Calculated properties

When the loss of one H atom from adsorbed SiH<sub>2</sub>OH to the Ru(10-11) surface, leaving SiHOH* and H* is calculated with harmonic transition-state theory on r2SCAN+rVV10//rev-vdW-DF2 (remark: the same calculation in rev-vdW-DF2 missed its lab check on barriers; the barrier may be far too high, as the path may not begin at the reactant's lowest pose), the log10(k<sub>f</sub>/s⁻¹) at 200 °C is 6.9, the log10(k<sub>f</sub>/s⁻¹) at 300 °C is 7.9, the log10(k<sub>f</sub>/s⁻¹) at 400 °C is 8.5 and the log₁₀(k_−1/s⁻¹), reverse step, per site with θ = 1 for each reacting adsorbate, T = 300 °C is 4.7.